Calculated properties

[r2SCAN meta-GGA] orthorhombic Ta3N5, Ta-site Hf, at the 4c position, 6 × N at ⟨d⟩ = 2.08 Å: minimum Hf–N interatomic distance in charge state +3 = 2.08 angstrom, distance of the Hf atom from the lattice site, charge +3 = 0.16 angstrom